First-principles data

orthorhombic ordered Cs<sub>0.5</sub>Rb<sub>1.5</sub>Te<sub>0.5</sub>Se<sub>0.5</sub> in I2<sub>1</sub>2<sub>1</sub>2<sub>1</sub>, #24
functional: PBEsol
hole effective mass (harmonic mean over directions): 1.966 m_e
G<sub>H</sub>: 5.63 GPa
Hill-averaged Young's modulus: 14.83 GPa
largest normal-mode wavenumber at the simulation cell's Brillouin-zone center: 96.18 1/cm
CsRb<sub>3</sub>Te<sub>2</sub>–CsRb<sub>3</sub>Se<sub>2</sub> mixing energy (P-4m2 endmembers as reference): 5.455 meV/atom
Poisson's ratio (Hill): 0.317

Ti2Fe3P2 in R3m
functional: PBEsol
frequency of the lowest Γ-point optical mode (negative values denote imaginary frequencies): 190.9 1/cm